Relaxed structures from a DFT study of AlH3(N(CH3)3) adsorbed on Al-terminated Al3Ti(110) precovered with 6.4 I per nm²

They can include metastable forms and reference structures, such as a clean host or a free molecule. Learned potentials proposed many of the starting structures, and made any amorphous part.

A slab (Al67C3H12I9NTi18), relaxed in rev-vdW-DF2 with the first 48 atoms held:
110
Lattice="10.842 0 0 -2.7105 12.9145 0 0 0 30" pbc="T T F"
Al 1.355 2.152 6
Al 4.066 2.152 6
Al 6.776 2.152 6
Al 9.487 2.152 6
Al -1.355 6.457 6
Al 1.355 6.457 6
Al 4.066 6.457 6
Al 6.776 6.457 6
Al -1.355 10.762 6
Al 1.355 10.762 6
Al 4.066 10.762 6
Al 6.776 10.762 6
Al 0 0 7.355
Ti 2.711 0 7.355
Al 5.421 0 7.355
Ti 8.132 0 7.355
Ti 0 4.305 7.355
Al 2.71 4.305 7.355
Ti 5.421 4.305 7.355
Al 8.132 4.305 7.355
Al 0 8.61 7.355
Ti 2.711 8.61 7.355
Al 5.421 8.61 7.355
Ti 8.131 8.61 7.355
Al 1.355 2.152 8.71
Al 4.066 2.152 8.71
Al 6.776 2.152 8.71
Al 9.487 2.152 8.71
Al -1.355 6.457 8.71
Al 1.355 6.457 8.71
Al 4.066 6.457 8.71
Al 6.776 6.457 8.71
Al -1.355 10.762 8.71
Al 1.355 10.762 8.71
Al 4.066 10.762 8.71
Al 6.776 10.762 8.71
Ti 0 0 10.066
Al 2.711 0 10.066
Ti 5.421 0 10.066
Al 8.132 0 10.066
Al 0 4.305 10.066
Ti 2.71 4.305 10.066
Al 5.421 4.305 10.066
Ti 8.132 4.305 10.066
Ti 0 8.61 10.066
Al 2.711 8.61 10.066
Ti 5.421 8.61 10.066
Al 8.131 8.61 10.066
Al -1.356 10.783 11.348
Al 4.081 2.145 11.373
Al 9.472 2.145 11.365
Al 1.35 2.153 11.438
Al 6.774 2.159 11.354
Al -1.35 6.434 11.369
Al 4.058 6.444 11.381
Al 1.364 6.458 11.383
Al 6.77 6.456 11.416
Al 1.369 10.784 11.438
Al 4.079 10.756 11.378
Al 6.782 10.778 11.366
Ti 8.121 8.605 12.701
Ti 5.411 4.334 12.831
Al -0.02 8.584 12.828
Ti 2.748 8.614 12.768
Al 5.472 0.007 12.85
Ti -0.02 4.327 12.864
Al 8.102 4.325 12.898
Al -2.67 12.891 12.937
Ti 0.027 12.875 12.855
Ti 5.441 12.862 12.852
Al 2.677 4.338 13
Al 5.446 8.581 12.952
Al 4.005 2.13 13.976
Al 6.818 2.14 13.961
Al 9.548 2.185 13.974
Al 9.389 6.55 14.009
Al -1.365 10.695 14.017
Al 4.068 6.45 14.075
Al 1.333 6.583 14.074
Al 4.088 10.713 14.097
Al 6.792 10.696 14.054
Al 6.759 6.52 14.225
Al 1.351 10.51 14.186
Al 1.36 2.142 14.251
H 2.732 8.284 14.596
H 0.839 7.365 15.573
H 0.993 9.695 15.747
I -0.696 4.826 15.888
I 1.184 12.633 15.869
I 8.383 0.827 16.005
I 5.407 3.36 15.979
Al 1.987 8.446 16.301
I 8.244 10.841 16.471
I 3.291 6.12 16.801
I 7.02 6.921 16.827
I 1.386 2.109 16.916
I 4.124 10.077 16.885
H -0.797 8.164 17.362
H 0.11 10.402 17.698
H 0.09 6.745 18.002
C -0.151 7.801 18.174
N 1.107 8.597 18.219
C 0.75 10.015 18.499
H 1.663 10.619 18.562
H -0.692 7.906 19.13
H 2.122 7.037 19.249
C 1.943 8.113 19.349
H 2.904 8.644 19.351
H 0.203 10.068 19.455
H 1.415 8.306 20.296

A slab (Al67C3H12I9NTi18), relaxed in rev-vdW-DF2 with the first 48 atoms held:
110
Lattice="10.842 0 0 -2.7105 12.9145 0 0 0 30" pbc="T T F"
Al 1.355 2.152 6
Al 4.066 2.152 6
Al 6.776 2.152 6
Al 9.487 2.152 6
Al -1.355 6.457 6
Al 1.355 6.457 6
Al 4.066 6.457 6
Al 6.776 6.457 6
Al -1.355 10.762 6
Al 1.355 10.762 6
Al 4.066 10.762 6
Al 6.776 10.762 6
Al 0 0 7.355
Ti 2.711 0 7.355
Al 5.421 0 7.355
Ti 8.132 0 7.355
Ti 0 4.305 7.355
Al 2.71 4.305 7.355
Ti 5.421 4.305 7.355
Al 8.132 4.305 7.355
Al 0 8.61 7.355
Ti 2.711 8.61 7.355
Al 5.421 8.61 7.355
Ti 8.131 8.61 7.355
Al 1.355 2.152 8.71
Al 4.066 2.152 8.71
Al 6.776 2.152 8.71
Al 9.487 2.152 8.71
Al -1.355 6.457 8.71
Al 1.355 6.457 8.71
Al 4.066 6.457 8.71
Al 6.776 6.457 8.71
Al -1.355 10.762 8.71
Al 1.355 10.762 8.71
Al 4.066 10.762 8.71
Al 6.776 10.762 8.71
Ti 0 0 10.066
Al 2.711 0 10.066
Ti 5.421 0 10.066
Al 8.132 0 10.066
Al 0 4.305 10.066
Ti 2.71 4.305 10.066
Al 5.421 4.305 10.066
Ti 8.132 4.305 10.066
Ti 0 8.61 10.066
Al 2.711 8.61 10.066
Ti 5.421 8.61 10.066
Al 8.131 8.61 10.066
Al -1.356 10.783 11.348
Al 4.081 2.145 11.373
Al 9.472 2.145 11.365
Al 1.35 2.153 11.438
Al 6.774 2.159 11.354
Al -1.35 6.434 11.368
Al 4.058 6.444 11.382
Al 1.364 6.458 11.384
Al 6.77 6.456 11.416
Al 1.369 10.784 11.438
Al 4.079 10.756 11.378
Al 6.782 10.778 11.366
Ti 8.121 8.605 12.702
Ti 5.411 4.335 12.832
Al -0.02 8.584 12.828
Ti 2.747 8.614 12.767
Al 5.472 0.007 12.851
Ti -0.019 4.327 12.864
Al 8.103 4.325 12.898
Al -2.67 12.891 12.936
Ti 0.026 12.875 12.855
Ti 5.441 12.862 12.851
Al 2.677 4.338 13
Al 5.447 8.581 12.951
Al 4.005 2.13 13.976
Al 6.818 2.14 13.962
Al 9.549 2.186 13.974
Al 9.389 6.548 14.008
Al -1.365 10.695 14.016
Al 4.068 6.451 14.075
Al 1.333 6.583 14.074
Al 4.088 10.713 14.097
Al 6.792 10.697 14.055
Al 6.759 6.521 14.226
Al 1.351 10.512 14.185
Al 1.361 2.142 14.251
H 2.734 8.287 14.598
H 0.841 7.369 15.576
H 0.998 9.698 15.751
I -0.692 4.829 15.89
I 1.189 12.633 15.869
I 8.383 0.831 16.006
I 5.406 3.362 15.979
Al 1.987 8.448 16.303
I 8.245 10.848 16.469
I 3.294 6.122 16.803
I 7.025 6.926 16.827
I 1.388 2.111 16.916
I 4.13 10.076 16.883
H -0.795 8.167 17.369
H 0.111 10.405 17.703
H 0.092 6.748 18.006
C -0.149 7.804 18.18
N 1.11 8.6 18.223
C 0.754 10.019 18.502
H 1.667 10.624 18.559
H -0.688 7.908 19.136
H 2.118 7.035 19.252
H 2.912 8.636 19.349
C 1.947 8.113 19.351
H 0.211 10.075 19.46
H 1.424 8.311 20.3

A slab (Al67C3H12I9NTi18), relaxed in rev-vdW-DF2 with the first 48 atoms held:
110
Lattice="10.842 0 0 -2.7105 12.9145 0 0 0 30" pbc="T T F"
Al 1.355 2.152 6
Al 4.066 2.152 6
Al 6.776 2.152 6
Al 9.487 2.152 6
Al -1.355 6.457 6
Al 1.355 6.457 6
Al 4.066 6.457 6
Al 6.776 6.457 6
Al -1.355 10.762 6
Al 1.355 10.762 6
Al 4.066 10.762 6
Al 6.776 10.762 6
Al 0 0 7.355
Ti 2.711 0 7.355
Al 5.421 0 7.355
Ti 8.132 0 7.355
Ti 0 4.305 7.355
Al 2.71 4.305 7.355
Ti 5.421 4.305 7.355
Al 8.132 4.305 7.355
Al 0 8.61 7.355
Ti 2.711 8.61 7.355
Al 5.421 8.61 7.355
Ti 8.131 8.61 7.355
Al 1.355 2.152 8.71
Al 4.066 2.152 8.71
Al 6.776 2.152 8.71
Al 9.487 2.152 8.71
Al -1.355 6.457 8.71
Al 1.355 6.457 8.71
Al 4.066 6.457 8.71
Al 6.776 6.457 8.71
Al -1.355 10.762 8.71
Al 1.355 10.762 8.71
Al 4.066 10.762 8.71
Al 6.776 10.762 8.71
Ti 0 0 10.066
Al 2.711 0 10.066
Ti 5.421 0 10.066
Al 8.132 0 10.066
Al 0 4.305 10.066
Ti 2.71 4.305 10.066
Al 5.421 4.305 10.066
Ti 8.132 4.305 10.066
Ti 0 8.61 10.066
Al 2.711 8.61 10.066
Ti 5.421 8.61 10.066
Al 8.131 8.61 10.066
Al 1.354 2.143 11.442
Al 4.075 2.146 11.411
Al 6.793 2.138 11.362
Al 9.477 2.159 11.37
Al 4.065 6.444 11.406
Al 9.482 6.433 11.387
Al 1.34 6.476 11.386
Al 6.78 6.459 11.383
Al -1.35 10.766 11.367
Al 1.355 10.788 11.373
Al 4.087 10.766 11.417
Al 6.801 10.762 11.357
Ti 2.748 8.612 12.674
Ti 2.758 0.004 12.823
Al 8.101 4.32 12.829
Ti 5.387 4.35 12.808
Al 0.034 8.634 12.846
Ti 8.155 8.588 12.831
Ti 5.437 12.905 12.829
Ti -0.003 4.338 12.857
Al 5.45 8.578 12.937
Al -2.665 12.907 12.929
Al 2.669 4.274 13.04
Al 2.74 12.892 12.957
Al 6.713 2.249 13.969
Al 9.58 2.196 13.975
Al 1.491 10.594 13.993
Al -1.289 10.773 13.998
Al 6.733 10.805 13.974
Al 4.087 2.159 14.144
Al 6.831 6.447 14.118
Al 4.088 6.543 14.12
Al -1.322 6.557 14.053
Al 1.434 6.566 14.09
Al 4.095 10.654 14.223
Al 1.408 2.067 14.26
H 4.822 4.839 14.526
I -0.836 4.578 15.816
H 4.032 6.639 15.836
I 8.119 0.935 15.879
H 2.633 4.662 16.046
I 8.02 9.639 16.025
I 0.431 11.871 16.021
I 0.81 7.784 16.428
Al 4.066 5.076 16.646
I 0.891 1.648 16.863
I 6.705 5.949 16.902
I 4.158 10.348 16.85
I 4.714 2.412 16.953
H 3.049 7.485 18.129
H 1.546 5.538 18.187
N 3.628 5.496 18.632
H 2.181 3.934 18.659
H 4.719 7.318 18.743
C 2.233 5.013 18.862
C 3.685 6.971 18.859
H 4.43 3.752 19.546
H 5.554 5.144 19.466
C 4.513 4.842 19.633
H 1.949 5.211 19.908
H 3.329 7.196 19.878
H 4.202 5.154 20.643

A slab (Al67C3H12I9NTi18), relaxed in rev-vdW-DF2 with the first 48 atoms held:
110
Lattice="10.842 0 0 -2.7105 12.9145 0 0 0 30" pbc="T T F"
Al 1.355 2.152 6
Al 4.066 2.152 6
Al 6.776 2.152 6
Al 9.487 2.152 6
Al -1.355 6.457 6
Al 1.355 6.457 6
Al 4.066 6.457 6
Al 6.776 6.457 6
Al -1.355 10.762 6
Al 1.355 10.762 6
Al 4.066 10.762 6
Al 6.776 10.762 6
Al 0 0 7.355
Ti 2.711 0 7.355
Al 5.421 0 7.355
Ti 8.132 0 7.355
Ti 0 4.305 7.355
Al 2.71 4.305 7.355
Ti 5.421 4.305 7.355
Al 8.132 4.305 7.355
Al 0 8.61 7.355
Ti 2.711 8.61 7.355
Al 5.421 8.61 7.355
Ti 8.131 8.61 7.355
Al 1.355 2.152 8.71
Al 4.066 2.152 8.71
Al 6.776 2.152 8.71
Al 9.487 2.152 8.71
Al -1.355 6.457 8.71
Al 1.355 6.457 8.71
Al 4.066 6.457 8.71
Al 6.776 6.457 8.71
Al -1.355 10.762 8.71
Al 1.355 10.762 8.71
Al 4.066 10.762 8.71
Al 6.776 10.762 8.71
Ti 0 0 10.066
Al 2.711 0 10.066
Ti 5.421 0 10.066
Al 8.132 0 10.066
Al 0 4.305 10.066
Ti 2.71 4.305 10.066
Al 5.421 4.305 10.066
Ti 8.132 4.305 10.066
Ti 0 8.61 10.066
Al 2.711 8.61 10.066
Ti 5.421 8.61 10.066
Al 8.131 8.61 10.066
Al 4.09 2.138 11.376
Al 6.773 2.146 11.354
Al 9.476 2.131 11.376
Al 1.366 2.15 11.424
Al 9.476 6.445 11.392
Al 1.368 6.468 11.394
Al 4.079 6.463 11.377
Al 6.778 6.484 11.376
Al -1.361 10.777 11.377
Al 4.076 10.754 11.379
Al 6.781 10.755 11.396
Al 1.358 10.77 11.458
Ti 0.024 4.307 12.702
Ti 5.429 4.327 12.83
Ti 2.738 8.595 12.815
Al 5.41 8.602 12.816
Ti 8.121 8.583 12.836
Ti 0.026 12.896 12.841
Al 0.051 0.044 12.947
Al 8.154 4.272 12.863
Al -0.028 8.527 12.947
Al 2.758 12.892 12.863
Ti 5.447 12.871 12.862
Al 2.707 4.33 12.972
Al 4.004 2.108 13.982
Al 6.809 2.135 13.957
Al 9.586 2.275 14.009
Al 6.787 6.371 14.008
Al 9.516 6.265 14.128
Al 1.327 6.443 14.117
Al 4.073 6.457 14.086
Al 4.088 10.717 14.113
Al -1.354 10.751 14.058
Al 6.809 10.776 14.093
Al 1.359 2.248 14.226
Al 1.334 10.539 14.231
H 2.846 8.415 14.658
H 1.123 7.083 15.752
I 7.197 8.349 15.778
H 1.079 9.667 15.803
I 5.368 3.411 15.935
I 1.106 12.72 15.922
I 8.32 0.942 15.98
Al 2.1 8.412 16.306
I -2.417 11.56 16.479
I 8.977 5.263 16.565
I 1.416 2.741 16.811
I 3.967 6.534 16.912
I 4.022 10.42 16.904
H -0.74 8.268 17.156
H -0.173 9.894 17.654
H 0.613 6.25 17.844
C -0.242 8.841 17.951
N 1.124 8.294 18.185
C 0.986 6.886 18.656
H -0.839 8.758 18.875
H 1.957 6.512 18.996
H 1.796 10.144 18.982
C 1.769 9.085 19.264
H 2.794 8.725 19.422
H 0.268 6.857 19.492
H 1.192 8.969 20.197

A slab (Al67C3H12I9NTi18), relaxed in rev-vdW-DF2 with the first 48 atoms held:
110
Lattice="10.842 0 0 -2.7105 12.9145 0 0 0 30" pbc="T T F"
Al 1.355 2.152 6
Al 4.066 2.152 6
Al 6.776 2.152 6
Al 9.487 2.152 6
Al -1.355 6.457 6
Al 1.355 6.457 6
Al 4.066 6.457 6
Al 6.776 6.457 6
Al -1.355 10.762 6
Al 1.355 10.762 6
Al 4.066 10.762 6
Al 6.776 10.762 6
Al 0 0 7.355
Ti 2.711 0 7.355
Al 5.421 0 7.355
Ti 8.132 0 7.355
Ti 0 4.305 7.355
Al 2.71 4.305 7.355
Ti 5.421 4.305 7.355
Al 8.132 4.305 7.355
Al 0 8.61 7.355
Ti 2.711 8.61 7.355
Al 5.421 8.61 7.355
Ti 8.131 8.61 7.355
Al 1.355 2.152 8.71
Al 4.066 2.152 8.71
Al 6.776 2.152 8.71
Al 9.487 2.152 8.71
Al -1.355 6.457 8.71
Al 1.355 6.457 8.71
Al 4.066 6.457 8.71
Al 6.776 6.457 8.71
Al -1.355 10.762 8.71
Al 1.355 10.762 8.71
Al 4.066 10.762 8.71
Al 6.776 10.762 8.71
Ti 0 0 10.066
Al 2.711 0 10.066
Ti 5.421 0 10.066
Al 8.132 0 10.066
Al 0 4.305 10.066
Ti 2.71 4.305 10.066
Al 5.421 4.305 10.066
Ti 8.132 4.305 10.066
Ti 0 8.61 10.066
Al 2.711 8.61 10.066
Ti 5.421 8.61 10.066
Al 8.131 8.61 10.066
Al 1.354 2.144 11.442
Al 4.075 2.146 11.411
Al 6.793 2.138 11.362
Al 9.477 2.16 11.37
Al 4.065 6.444 11.406
Al 9.482 6.433 11.387
Al 1.341 6.475 11.385
Al 6.779 6.458 11.383
Al -1.35 10.767 11.366
Al 1.356 10.788 11.373
Al 4.087 10.767 11.417
Al 6.801 10.762 11.358
Ti 2.749 8.612 12.671
Ti 2.758 0.004 12.822
Al 8.1 4.32 12.827
Ti 5.386 4.351 12.81
Al 0.034 8.634 12.845
Ti 8.155 8.588 12.831
Ti 5.437 12.906 12.828
Ti -0.003 4.339 12.858
Al 5.451 8.577 12.937
Al -2.665 12.908 12.93
Al 2.668 4.275 13.042
Al 2.74 12.892 12.957
Al 6.712 2.249 13.969
Al 9.579 2.195 13.976
Al 1.493 10.591 13.992
Al -1.289 10.772 13.997
Al 6.733 10.806 13.974
Al 4.086 2.159 14.145
Al 6.83 6.447 14.12
Al 4.085 6.545 14.122
Al -1.322 6.558 14.054
Al 1.433 6.569 14.087
Al 4.096 10.653 14.222
Al 1.408 2.065 14.26
H 4.828 4.845 14.532
I -0.84 4.572 15.813
H 4.034 6.642 15.838
I 8.116 0.933 15.879
H 2.632 4.669 16.041
I 8.019 9.638 16.024
I 0.43 11.87 16.018
I 0.798 7.783 16.428
Al 4.067 5.075 16.641
I 4.153 10.347 16.85
I 0.89 1.647 16.864
I 6.707 5.947 16.901
I 4.71 2.411 16.952
H 3.036 7.484 18.121
H 1.547 5.547 18.177
H 2.175 3.941 18.647
N 3.626 5.499 18.623
H 4.714 7.324 18.711
C 3.683 6.975 18.844
C 2.23 5.018 18.852
H 4.432 3.757 19.538
H 5.551 5.153 19.461
C 4.51 4.847 19.626
H 1.945 5.217 19.898
H 3.341 7.205 19.866
H 4.195 5.158 20.636

A slab (Al67C3H12I9NTi18), relaxed in rev-vdW-DF2 with the first 48 atoms held:
110
Lattice="10.842 0 0 -2.7105 12.9145 0 0 0 30" pbc="T T F"
Al 1.355 2.152 6
Al 4.066 2.152 6
Al 6.776 2.152 6
Al 9.487 2.152 6
Al -1.355 6.457 6
Al 1.355 6.457 6
Al 4.066 6.457 6
Al 6.776 6.457 6
Al -1.355 10.762 6
Al 1.355 10.762 6
Al 4.066 10.762 6
Al 6.776 10.762 6
Al 0 0 7.355
Ti 2.711 0 7.355
Al 5.421 0 7.355
Ti 8.132 0 7.355
Ti 0 4.305 7.355
Al 2.71 4.305 7.355
Ti 5.421 4.305 7.355
Al 8.132 4.305 7.355
Al 0 8.61 7.355
Ti 2.711 8.61 7.355
Al 5.421 8.61 7.355
Ti 8.131 8.61 7.355
Al 1.355 2.152 8.71
Al 4.066 2.152 8.71
Al 6.776 2.152 8.71
Al 9.487 2.152 8.71
Al -1.355 6.457 8.71
Al 1.355 6.457 8.71
Al 4.066 6.457 8.71
Al 6.776 6.457 8.71
Al -1.355 10.762 8.71
Al 1.355 10.762 8.71
Al 4.066 10.762 8.71
Al 6.776 10.762 8.71
Ti 0 0 10.066
Al 2.711 0 10.066
Ti 5.421 0 10.066
Al 8.132 0 10.066
Al 0 4.305 10.066
Ti 2.71 4.305 10.066
Al 5.421 4.305 10.066
Ti 8.132 4.305 10.066
Ti 0 8.61 10.066
Al 2.711 8.61 10.066
Ti 5.421 8.61 10.066
Al 8.131 8.61 10.066
Al 1.344 2.156 11.415
Al 4.067 2.185 11.396
Al 6.783 2.165 11.358
Al 9.474 2.17 11.366
Al -1.339 6.446 11.374
Al 1.358 6.458 11.375
Al 4.048 6.468 11.372
Al 6.775 6.459 11.434
Al -1.354 10.729 11.398
Al 4.077 10.746 11.369
Al 6.768 10.748 11.363
Al 1.369 10.763 11.411
Ti -0.002 12.912 12.705
Ti 5.421 12.91 12.703
Ti -0.018 4.273 12.843
Ti 8.157 8.624 12.841
Ti 2.728 8.651 12.833
Al 10.833 0.029 12.941
Al 2.677 4.278 12.917
Ti 5.395 4.3 12.851
Al 8.098 4.303 12.926
Al 0.034 8.64 12.905
Al 5.455 8.624 12.92
Al 2.72 12.888 12.929
Al 4.009 1.99 14.05
Al 6.753 2.11 14.012
Al 9.5 2.138 14.048
Al 4.117 6.411 13.986
Al 1.346 6.46 13.99
Al 9.436 6.532 13.993
Al 6.799 10.81 14.032
Al 4.059 10.786 14.075
Al -1.313 10.914 14.061
Al 1.349 2.068 14.219
Al 1.359 10.847 14.204
Al 6.775 6.473 14.267
I 2.853 7.753 15.943
I 4.573 3.648 16.006
I -0.225 5.136 15.957
I -1.705 9.232 16.033
I 8.091 1.974 16.372
I 5.504 10.73 16.402
I 1.618 11.513 16.719
I 1.177 1.504 16.779
I 6.752 6.493 16.896
H 2.146 5.1 18.064
H 0.427 7.353 18.323
H 3.648 5.754 18.787
C 2.759 5.135 18.974
H 3.071 4.108 19.232
H 2.825 8.291 19.23
H 0.155 4.87 19.412
Al 1.389 7.647 19.585
N 1.969 5.73 20.078
C 0.763 4.903 20.325
H 1.051 3.877 20.608
H 0.678 8.098 20.954
H 0.173 5.357 21.132
H 3.68 6.413 21.112
C 2.8 5.786 21.304
H 3.127 4.772 21.591
H 2.214 6.23 22.118

A slab (Al66I9Ti18), relaxed in rev-vdW-DF2 with the first 48 atoms held:
93
Lattice="10.842 0 0 -2.7105 12.9145 0 0 0 30" pbc="T T F"
Al 1.355 2.152 6
Al 4.066 2.152 6
Al 6.776 2.152 6
Al 9.487 2.152 6
Al -1.355 6.457 6
Al 1.355 6.457 6
Al 4.066 6.457 6
Al 6.776 6.457 6
Al -1.355 10.762 6
Al 1.355 10.762 6
Al 4.066 10.762 6
Al 6.776 10.762 6
Al 0 0 7.355
Ti 2.711 0 7.355
Al 5.421 0 7.355
Ti 8.132 0 7.355
Ti 0 4.305 7.355
Al 2.71 4.305 7.355
Ti 5.421 4.305 7.355
Al 8.132 4.305 7.355
Al 0 8.61 7.355
Ti 2.711 8.61 7.355
Al 5.421 8.61 7.355
Ti 8.131 8.61 7.355
Al 1.355 2.152 8.71
Al 4.066 2.152 8.71
Al 6.776 2.152 8.71
Al 9.487 2.152 8.71
Al -1.355 6.457 8.71
Al 1.355 6.457 8.71
Al 4.066 6.457 8.71
Al 6.776 6.457 8.71
Al -1.355 10.762 8.71
Al 1.355 10.762 8.71
Al 4.066 10.762 8.71
Al 6.776 10.762 8.71
Ti 0 0 10.066
Al 2.711 0 10.066
Ti 5.421 0 10.066
Al 8.132 0 10.066
Al 0 4.305 10.066
Ti 2.71 4.305 10.066
Al 5.421 4.305 10.066
Ti 8.132 4.305 10.066
Ti 0 8.61 10.066
Al 2.711 8.61 10.066
Ti 5.421 8.61 10.066
Al 8.131 8.61 10.066
Al 9.472 2.143 11.369
Al 1.355 2.154 11.429
Al 4.08 2.163 11.368
Al 6.776 2.153 11.371
Al 1.362 6.44 11.361
Al 4.054 6.441 11.363
Al 9.486 6.429 11.386
Al 6.763 6.458 11.415
Al -1.362 10.78 11.362
Al 1.355 10.791 11.387
Al 4.079 10.761 11.416
Al 6.788 10.778 11.363
Ti 2.722 8.625 12.729
Ti 8.121 8.594 12.729
Ti -0.025 4.311 12.835
Ti 5.401 4.337 12.83
Ti 0.025 12.911 12.835
Ti 5.441 12.885 12.83
Al 2.678 4.308 12.924
Al 8.098 4.329 12.893
Al 5.421 8.61 12.945
Al -2.678 12.913 12.925
Al 2.744 12.89 12.897
Al 0 8.611 12.963
Al 4.005 2.089 13.979
Al 6.775 2.154 13.992
Al 9.546 2.22 13.981
Al 1.329 6.479 14.012
Al 4.085 6.464 14.036
Al 9.432 6.586 14.039
Al 1.413 10.633 14.04
Al -1.326 10.744 14.013
Al 6.758 10.757 14.034
Al 6.763 6.518 14.231
Al 4.08 10.7 14.235
Al 1.355 2.153 14.252
I 8.357 0.921 15.985
I 5.197 3.383 15.986
I -0.783 4.95 15.977
I 0.777 12.266 15.977
I 2.683 6.697 16.345
I 8.157 10.51 16.342
I 6.647 6.809 16.823
I 4.191 10.403 16.827
I 1.359 2.155 16.887
